{"formula": "LiUF5", "sg": "I41/a", "xc": "HSE06 hybrid DFT", "calculated energy band gap [eV]": 3.33}
{"formula": "CaPr2Te4", "sg": "I-42d", "xc": "HSE06 hybrid DFT", "remark": "4f levels left out", "calculated energy band gap [eV]": 1.70}
{"formula": "SrGaIrO6", "sg": "P312", "xc": "HSE06 hybrid DFT", "calculated energy band gap [eV]": 0.80}
{"formula": "Ga4SnSb2Se", "sg": "I-4", "xc": "HSE06 hybrid DFT", "calculated energy band gap [eV]": 0.42}
{"formula": "Sc17Ir6MoO36", "sg": "P1", "xc": "r2SCAN meta-GGA", "calculated energy band gap [eV]": 1.64}
{"formula": "PbTb4Te3", "sg": "Pm-3m", "xc": "HSE06 hybrid DFT", "remark": "4f levels left out", "calculated energy band gap [eV]": 0.00}
{"formula": "La6Ga11TaO28", "sg": "C2", "xc": "DD-RSH-CAM with spin-orbit coupling", "calculated energy band gap [eV]": 6.72}
{"formula": "orthorhombic Li2NiO2", "xc": "r2SCAN meta-GGA", "calculated energy band gap [eV]": 1.21}